[r2SCAN ΔSCF on r2SCAN+rVV10 geometries] hydroxylated monoclinic HfO2(-111), with 2.3 terminal OH and 2.3 bridging OH per nm², surface Hf atom (bonded to 6 O, and to N of the adsorbate; 1.5 Å below the adsorbate-free surface's top heavy atom; one of 2 alike) beside the adsorbed product of the step O-Hf(NEtMe)3* + O → O-Hf(NEtMe)2(NMeCHMe)* + OH (earlier: Hf(NEtMe)4 binds at O-H and loses NEtMe as HNEtMe), coverage 0.76 per nm² (remark: its lab check passed, but had no case like this; its calibration, in a metal, may not carry over; the product may have lower forms; less sure, as electrons probably drifted into a level that the hole pulls down; less sure for a transition metal in a compound): binding energy Eb of the hafnium 4f7/2 level with respect to the vacuum level of the surface without adsorbates (calibrated to one measured line) = 21.16 eV